First-principles data

We ran MS0 on Li2PbGeSe3S [Cm, #8] (remark: doubtful) and found that its hole mass (harmonic mean over directions) is 0.597 m_e.
When TlAsF4 [C2, #5] is calculated with PBEsol (remark: doubtful), the hole mass (harmonic mean over directions) is 2.997 m_e.
When Ba2SrMgZn2Se6 [C2/m, #12] is calculated with SOGGA, the hole mass (harmonic mean over directions) is 0.492 m_e.
We ran r2SCAN on Na2AlGaTe4 [I-42m, #121] and found that its hole mass (harmonic mean over directions) is 0.513 m_e.
We ran r2SCAN on In4AlP3As2 [R3m, #160] and found that its hole mass (harmonic mean over directions) is 0.157 m_e.
When Ac2NSeI [C2/m, #12] is calculated with r²SCAN+D3(BJ), the hole mass (harmonic mean over directions) is 1.665 m_e.
When Li2SrSe2 [P-3m1, #164] is calculated with r2SCAN, the hole mass (harmonic mean over directions) is 0.562 m_e.
We ran r2SCAN on CsRb2Cl3 [P-3m1, #164] (remark: doubtful) and found that its hole mass (harmonic mean over directions) is 1.875 m_e.
We ran PBEsol on InAlS2 [C2/c] and found that its hole mass (harmonic mean over directions) is 0.507 m_e, its shear modulus (Hill average) is 11.25 GPa, its Young's modulus (Hill average) is 29.10 GPa, its Poisson's ratio (Hill average) is 0.294 and its longitudinal speed of sound in a polycrystal is 3.241 km/s.
When CuIn4AlSe8 [P-42m, #111] is calculated with PBEsol (remark: doubtful: the gap is so narrow that the bands may be inverted), the hole mass (harmonic mean over directions) is 0.232 m_e.
When Mo3S3Se2Te [Cm, #8] is calculated with GFN1-xTB (tight binding) (remark: doubtful: it relaxed to a cell whose proportions differ from the given one's by over 8%), the hole mass (harmonic mean over directions) is 1.187 m_e, the shear modulus (Hill average) is 38.64 GPa, the Young's modulus (Hill average) is 95.39 GPa and the Poisson's ratio (Hill average) is 0.234.
We ran r²SCAN+rVV10 on Sr2AsCl [R-3m] and found that its hole mass (harmonic mean over directions) is 0.681 m_e.
We ran PBEsol on Li2InScSe3S [P1] and found that its hole mass (harmonic mean over directions) is 1.089 m_e, its shear modulus (Hill average) is 10.36 GPa, its Young's modulus (Hill average) is 28.20 GPa, its Poisson's ratio (Hill average) is 0.361 and its longitudinal speed of sound in a polycrystal is 3.597 km/s.
We ran BLYP on Ca2Cd3ZnO6 [C2, #5] (remark: doubtful) and found that its hole mass (harmonic mean over directions) is 2.269 m_e.
We ran LDA on BeAgAuGeS4 [I-4] (remark: doubtful: the gap is so narrow that the bands may be inverted) and found that its hole mass (harmonic mean over directions) is 0.172 m_e.
We ran HISS on Sr2TiZrO6 [C2/m, #12] (remark: doubtful) and found that its hole mass (harmonic mean over directions) is 1.706 m_e.
We ran r2SCAN on Mg5S4Te [I-4m2] and found that its hole mass (harmonic mean over directions) is 0.631 m_e, its shear modulus (Hill average) is 18.73 GPa, its Young's modulus (Hill average) is 50.37 GPa, its elastic constant C11 is 87.80 GPa and its elastic constant C12 is 30.59 GPa.
We ran PBEsol on Cs2NaAlF6 [Fm-3m] (remark: doubtful) and found that its hole mass (harmonic mean over directions) is 4.266 m_e.
When RbMgBi [P4/nmm, #129] is calculated with LDA, the hole mass (harmonic mean over directions) is 0.385 m_e, the shear modulus (Hill average) is 13.29 GPa, the Young's modulus (Hill average) is 33.50 GPa, the elastic constant C11 is 51.70 GPa and the elastic constant C12 is 8.26 GPa.
When Cs3KH4O4 [P1, #1] is calculated with r2SCAN (remark: doubtful), the hole mass (harmonic mean over directions) is 2.251 m_e.
We ran r2SCAN on orthorhombic perovskite YGaO3 and found that its hole mass (harmonic mean over directions) is 1.214 m_e.
When RbLuTe2 [R-3m, #166] is calculated with LMBJ, the hole mass (harmonic mean over directions) is 0.418 m_e.
When ZrPt3S8 [P-3m1] is calculated with r2SCAN, the hole mass (harmonic mean over directions) is 1.924 m_e.
We ran PBEsol on PbHg2MgTeS3 [P1] (remark: doubtful) and found that its hole mass (harmonic mean over directions) is 0.890 m_e.